DFT results

compound, symmetry, theory, result
InTe2, C2/m, r2SCAN+rVV10, R(450 nm) 44 %; R(550 nm) 44 %; R(633 nm) 42 %; R(650 nm) 43 %
Cs2NpBr6, Fm-3m, r2SCAN+rVV10 shifted to the HSE06 gap, long-wavelength refractive index 1.82; ε_∞ 3.30; real refractive index (589 nm) 1.86; Abbe no. 26; direct absorption onset at α = 1 μm⁻¹ 3.41 eV; calculated energy difference ΔE (absorption onset minus band gap) 0.17 eV
NiIn2GeO6, R3, HSE06, calculated energy gap 3.2 eV
nickel monophosphide (NiP), Pbca, r2SCAN, Fermi-level density of states 0.29 per eV per atom